Calculated properties

K₂MgH₄ (space group #139) was studied in AM05 (remark: without LO-TO splitting), where its ω_max(Γ) equals 1154 cm-1.
Within PET-MAD-S 1.6 (machine-learned potential), CuAlMo2Se8 (space group P2) (remark: without LO-TO splitting) is found to have an ω_max(Γ) of 325 cm-1.
Within DFT (r2SCAN), AuBS₂ (space group #156) (remark: without LO-TO splitting) is found to have an ω_max(Γ) of 922 cm-1.
Ge₃Si (space group #156) (uniaxial ε_[0001] = -1.5%, ε_⊥ = 0) was studied in DFT-PBE (remark: without LO-TO splitting), where its ω_max(Γ) equals 392 cm-1.
Zn₂PI (space group #187) (at p = 0.5 GPa) was studied in rVV10 (remark: without LO-TO splitting), where its ω_max(Γ) equals 201 cm-1.
Within DFT-PBEsol, HfZr (space group #187) ((0001) biaxial strain, ε_∥ = -4.5%, ε_⊥ = 0) (remark: without LO-TO splitting) is found to have an ω_max(Γ) of 171 cm-1.
A 2D sheet of zirconium disulfide (in-plane strain: -1.5%, biaxial) was studied in GFN1-xTB (tight binding) (remark: without LO-TO splitting), where its ω_max(Γ) equals 296 cm-1.
B2 TiZn was studied in DFT-PBEsol (remark: without LO-TO splitting), where its ω_max(Γ) equals 234 cm-1.
Within MACE-MPA-0+D3(BJ) (machine-learned potential), TiSnS₃Se (space group #156) ((0001) biaxial strain, ε_∥ = +2.4%, ε_⊥ = 0) (remark: without LO-TO splitting) is found to have an ω_max(Γ) of 337 cm-1.
Within DFT-PBEsol, a 2D sheet of TaWS₄ (ΔL/L_0 = +1.5% along the in-plane direction orthogonal to a shortest lattice vector, other dimensions clamped) (remark: without LO-TO splitting) is found to have an ω_max(Γ) of 396 cm-1.
NaCl-type strontium selenide was studied in DFT (r2SCAN) (remark: without LO-TO splitting), where its ω_max(Γ) equals 136 cm-1. Measurements on SrSe (Fm-3m) find a zone-centre TO phonon of 141 cm⁻¹.
SnSi₃ (space group #156) (at p = 1 GPa) was studied in PET-OMat-S (machine-learned potential) (remark: without LO-TO splitting), where its ω_max(Γ) equals 451 cm-1.
VTi₃Si₄ (space group #6) was studied in PET-MAD-S 1.6 (machine-learned potential) (remark: without LO-TO splitting), where its ω_max(Γ) equals 465 cm-1.
Within DFT (r2SCAN), lithium metagermanate (space group #36) (biaxially strained by +0.5% in the (010) plane) (remark: without LO-TO splitting) is found to have an ω_max(Γ) of 807 cm-1.
alumotantite (aluminum tantalate) (biaxially strained by -1.6% in the (010) plane) was studied in DFT-PBEsol (remark: without LO-TO splitting), where its ω_max(Γ) equals 875 cm-1.
YAlBN₃ (space group #156) was studied in DFT (r2SCAN) (remark: without LO-TO splitting), where its ω_max(Γ) equals 1068 cm-1.
Within MACE-MPA-0 (machine-learned potential), La₂LuAlO₆ (space group #123) (remark: without LO-TO splitting) is found to have an ω_max(Γ) of 764 cm-1.
cristobalite-type boron phosphate (biaxially strained by +2.25% in the (001) plane) was studied in DFT-PBEsol (remark: without LO-TO splitting), where its ω_max(Γ) equals 1106 cm-1.
Within PET-MAD-S 1.6 (machine-learned potential), Rb₂Cs₂Se₃S₃ (space group #8) (remark: without LO-TO splitting) is found to have an ω_max(Γ) of 447 cm-1.
Within PET-OMat-S+D3(BJ) (machine-learned potential), HfSnSSe3 (space group P3m1) (at 1.5 GPa) (remark: without LO-TO splitting) is found to have an ω_max(Γ) of 329 cm-1.
HfSSe (space group P2/m) (-3% biaxial strain in the (100) plane) was studied in PBE+D3(BJ) (remark: without LO-TO splitting), where its ω_max(Γ) equals 322 cm-1.
Ta₂ZrN₃ (space group #189) was studied in DFT-PBE (remark: without LO-TO splitting), where its ω_max(Γ) equals 701 cm-1.
rock-salt LaAs (space group Fm-3m) (-3% biaxial strain in the (001) plane) was studied in revPBE (remark: without LO-TO splitting), where its ω_max(Γ) equals 151 cm-1.
Cd₂SnGeO₆ (space group #146) was studied in DFT-PBEsol (remark: without LO-TO splitting), where its ω_max(Γ) equals 704 cm-1.